Simulation summary

Formula	Symmetry	Case	Theory	Remark	Minimum Pt–Te interatomic distance in charge state 0 [Å]	Displacement of Pt from the lattice site in charge state 0 [Å]
ZnTe	F-43m	Pt on Zn's site	r2SCAN+rVV10	this charge state isn't settled	2.61	0.20